Computed values

According to TM, tetragonal Ta3Ni4 (I4/mmm, tetragonal) (uniaxial strain ε = +2% along [100]) has a density of states within about 0.2 eV of the Fermi energy of 0.510 states/eV per atom. At the BEEF-vdW level, hexagonal NbIrCo (P63/mmc, hexagonal) shows a density of states within about 0.2 eV of the Fermi energy of 0.832 states/eV per atom, a G_H of 112.8 GPa, a Hill-averaged Young's modulus of 294.8 GPa, an elastic stiffness c11 of 426.9 GPa, an elastic stiffness c12 of 211.1 GPa and an elastic stiffness c13 of 134.2 GPa. According to SCAN, RhNiZnGa (F-43m) (+3.6% biaxial strain in the (110) plane) has a density of states within about 0.2 eV of the Fermi energy of 0.410 states/eV per atom, an average electron speed at the Fermi level of 5.240 10⁵ m/s, an E_strain of 22.92 meV atom⁻¹ and a direction-averaged in-plane stress σ_ip (positive for tension) of 7.997 GPa. According to DFT (LDA), rhombohedral Co2FeNiS6 (R3, rhombohedral) (uniaxial strain ε = +0.75% along [0001]) has a density of states within about 0.2 eV of the Fermi energy of 0.450 states/eV per atom. According to DFT (LDA), RuCo2NiAl2 (P3m1) (at 2.5 GPa) has a density of states within about 0.2 eV of the Fermi energy of 1.043 states/eV per atom, an electron spin polarization in an energy window around E_F of 8.18 % and a maximum local spin moment of 0.311 μB. At the MS0 level, α-CW2 (P-3m1, trigonal) shows a density of states within about 0.2 eV of the Fermi energy of 0.448 states/eV per atom and an average electron speed at the Fermi level of 7.161 10⁵ m/s. According to DFT (r2SCAN), hexagonal VSn (P6/mmm, hexagonal) (-2% equibiaxial strain in (10-10)) has a density of states within about 0.2 eV of the Fermi energy of 0.726 states/eV per atom, an E_strain of 12.64 meV atom⁻¹ and a direction-averaged in-plane stress σ_ip (positive for tension) of -5.212 GPa. According to DFT (r2SCAN), hexagonal PdTiNi2Ge2 (P-6m2, hexagonal) has a density of states within about 0.2 eV of the Fermi energy of 0.695 states/eV per atom.